Computed values

compound & symmetry & functional & result \\
\hline
CaNpF6 & Pmn21 & r2SCAN & theoretical density 6.37 g cm⁻³; E_hull (compound itself excluded from the hull) -101 meV atom⁻¹; cohesive energy (E_coh) 5.59 eV atom⁻¹ \\
Li2ReO3 & C2/m & r2SCAN & largest atom-resolved magnetic moment 0.80 Bohr magnetons; energy by which FM order is favored over the best competing order -171 meV per magnetic atom \\